First-principles data

With ωB97M-V/SMD//B3LYP-D4, we obtain for F⁻-induced Ge–H bond scission in the SiGe model cluster Ge(GeH3)2(SiH3)–H in water (3 extra explicit H2O, [etchant] = 1 M, direct route, no adduct) (remark: this method missed its lab check) an electronic energy of the reactant complex relative to the separated reactants of -25.2 kJ/mol, an electronic energy of the transition state relative to the separated reactants (Ge-F forms, Ge-H breaks and H transfer) of 122.7 kJ/mol and an electronic energy of the product complex relative to the separated reactants of 27.6 kJ/mol.
Calculations on NH3-induced splitting of Si(OH)2F-OSiH3 (SiO2 model cluster) at its Si–O bond under aqueous conditions (3 additional explicit water molecules, 1 M etchant, associative mechanism) with ωB97M-V/SMD//B3LYP-D4 (remark: this method missed its lab check) yield an electronic energy of the reactant complex relative to the separated reactants of -59.8 kJ/mol, an electronic energy of the first transition state relative to the separated reactants (Si-N forms) of -29.3 kJ/mol, an electronic energy of the first intermediate relative to the separated reactants (adduct) of -64.3 kJ/mol, an electronic energy of the second transition state relative to the separated reactants (Si-O forms) of -16.8 kJ/mol, an electronic energy of the second intermediate relative to the separated reactants (adduct) of -28.1 kJ/mol and an electronic energy of the third transition state relative to the separated reactants (3 H transfers) of 14.0 kJ/mol.
Calculations on ethylenediamine-mediated aqueous Si–N bond hydrolysis in the Si(NHSiH3)3-NH2 cluster model of SiN_x (3 additional explicit water molecules, 1 M etchant, associative mechanism) with ωB97M-V/SMD//B3LYP-D4 (remark: this method missed its lab check) yield an electronic energy of the reactant complex relative to the separated reactants of -46.3 kJ/mol, an electronic energy of the first transition state relative to the separated reactants (Si-O forms and H transfer) of -8.6 kJ/mol, an electronic energy of the first intermediate relative to the separated reactants (adduct) of -28.4 kJ/mol, an electronic energy of the second transition state relative to the separated reactants (H transfer) of -11.9 kJ/mol, an electronic energy of the second intermediate relative to the separated reactants (adduct) of -70.3 kJ/mol and an electronic energy of the third transition state relative to the separated reactants (Si-N breaks) of -62.8 kJ/mol.
Calculations on the reaction of OH⁻ with the cyclic SiF2O(SiH2O)2 cluster in water (strained SiO2 model, breaking the Si–O bond of SiF2-O) (3 additional explicit water molecules, 1 M etchant, associative mechanism) with ωB97M-V/SMD//B3LYP-D4 (remark: this method missed its lab check) yield an electronic energy of the reactant complex relative to the separated reactants of -33.7 kJ/mol, an electronic energy of the first transition state relative to the separated reactants (Si-O forms and H transfer) of -31.5 kJ/mol, an electronic energy of the intermediate relative to the separated reactants (adduct) of -130.6 kJ/mol, an electronic energy of the second transition state relative to the separated reactants (Si-O breaks) of -91.1 kJ/mol and an electronic energy of the product complex relative to the separated reactants of -152.4 kJ/mol.
With ωB97M-V/SMD//B3LYP-D4, we obtain for the aqueous-phase reaction of NH3 with Si(SiH3)2(OH)-SiH3 (Si cluster model) that breaks the Si-Si bond (3 extra explicit H2O, [etchant] = 1 M, direct route, no adduct) (remark: this method missed its lab check) an electronic energy of the reactant complex relative to the separated reactants of -40.2 kJ/mol, an electronic energy of the first transition state relative to the separated reactants (Si-N forms and Si-Si breaks) of 46.0 kJ/mol, an electronic energy of the intermediate relative to the separated reactants (with the bond broken and a new group on the center) of 43.5 kJ/mol, an electronic energy of the second transition state relative to the separated reactants (H transfer) of 53.7 kJ/mol and an electronic energy of the product complex relative to the separated reactants of -98.0 kJ/mol.
Calculations on the aqueous cleavage of the Sn-O bond of Sn(CH3)(OH)2-OSn(OH)2CH3 (a cluster model of a tin-oxo resist) by water (helped by NH3) (reactants plus 3 explicit H2O, etchant conc. 1 M, hydrolysis route) with ωB97M-V/SMD//B3LYP-D4 (remark: this method missed its lab check; includes the metal's uptake of water; the metal may hold too few waters; forms with a further bridge, which can be much lower, were left out) yield an electronic energy of the reactant complex relative to the separated reactants of -103.7 kJ/mol and an electronic energy of the product complex relative to the separated reactants of -88.1 kJ/mol.
With ωB97M-V/SMD//B3LYP-D4, we obtain for the aqueous cleavage of the Si-N bond of Si(NH2)2F-NHSiH3 (a cluster model of silicon nitride) by two HF (3 further explicit waters, etchant at 1 mol/L, its parts already together, associative path) (remark: this method missed its lab check) an electronic energy of the reactant complex relative to the separated reactants of -61.1 kJ/mol, an electronic energy of the first transition state relative to the separated reactants (Si-F forms and H transfer) of -56.3 kJ/mol, an electronic energy of the first intermediate relative to the separated reactants (adduct) of -120.5 kJ/mol, an electronic energy of the second transition state relative to the separated reactants (H transfer) of -116.3 kJ/mol, an electronic energy of the second intermediate relative to the separated reactants (adduct) of -141.0 kJ/mol and an electronic energy of the third transition state relative to the separated reactants (Si-F forms) of -133.8 kJ/mol.
Calculations on the aqueous cleavage of the Si-O bond of Si(OSi(OH)3)2(OH)-OSi(OH)3 (a cluster model of SiO2) by HF2⁻ (3 additional explicit water molecules, 1 M etchant, associative mechanism) with ωB97M-V/SMD//B3LYP-D4 (remark: this method missed its lab check) yield an electronic energy of the reactant complex relative to the separated reactants of -87.7 kJ/mol, an electronic energy of the first transition state relative to the separated reactants (Si-F forms and H transfer) of -39.7 kJ/mol, an electronic energy of the intermediate relative to the separated reactants (adduct) of -65.0 kJ/mol, an electronic energy of the second transition state relative to the separated reactants (Si-O breaks and H transfer) of -45.7 kJ/mol and an electronic energy of the product complex relative to the separated reactants of -79.9 kJ/mol.
With ωB97M-V/SMD//B3LYP-D4, we obtain for the aqueous cleavage of the Si-C bond of SiF3-CH3 (a cluster model of a low-k organosilicate) by OH⁻ (2 further explicit waters, etchant at 1 mol/L, associative path) (remark: this method missed its lab check) an electronic energy of the reactant complex relative to the separated reactants of -14.9 kJ/mol, an electronic energy of the first transition state relative to the separated reactants (Si-O forms and H transfer) of -14.0 kJ/mol, an electronic energy of the intermediate relative to the separated reactants (adduct) of -124.0 kJ/mol, an electronic energy of the second transition state relative to the separated reactants (Si-O forms, Si-C breaks and H transfer) of 23.9 kJ/mol and an electronic energy of the product complex relative to the separated reactants of -219.7 kJ/mol.